HSE06 gives silver gallium sulfide (space group P3m1, No. 156) a calculated electronic band gap of 1.79 eV. In experiments on AgGaS2 (I-42d), the band gap is 2.76 eV (298 K).

EAM (force field) predicts that FeCo2Pt4Ni (space group P2/m) has an atomic volume of 12.8 Å^3/atom.

PET-OMat-S (machine-learned potential) predicts that MgCo2Zn3Si2 (space group P3m1, No. 156) has a C44 of 70.23 GPa, a Poisson's ratio (Hill) of 0.236, a longitudinal sound velocity v_l (polycrystalline) of 5.945 km s⁻¹, a transverse acoustic velocity v_T in polycrystalline form of 3.494 km s⁻¹ and a Debye temperature from elastic wave velocities of 479.5 K.

HSE06+D3(BJ) gives ZrTiSe4 (space group P2/m, No. 10) ([010] axis strained uniaxially by -2%) a density of electronic states g(E) within roughly 0.2 eV on either side of the Fermi level of 0.059 states/eV per atom, a total energy per atom referenced to zero strain of 3.576 meV per atom and a σ (uniaxial, tension positive) of -2.539 GPa.

r2SCAN+rVV10 predicts that Mn3CdO4 (space group Pmmm, No. 47) (using the Mg3CdO4 cell parameters) has a density of electronic states g(E) within roughly 0.2 eV on either side of the Fermi level of 0.122 states/eV per atom, a spin polarization near the Fermi level of 99.78 % and a maximum spin magnetic moment on a single atom of 4.532 Bohr magnetons.

LDA gives Sc2H2IBr3 (space group P3m1, No. 156) a hole effective mass (harmonic mean over directions) of 1.542 m_e.

MACE-MPA-0 (machine-learned potential) gives palladium sulfide (space group P6_3/mmc, No. 194) (+2% (0001) biaxial strain) a lowest zone-center optical phonon frequency (negative if imaginary) of 55.45 cm^-1.

N12 gives MgIr2O6 (space group Cmmm, No. 65) an atomic volume of 10.5 Å^3/atom.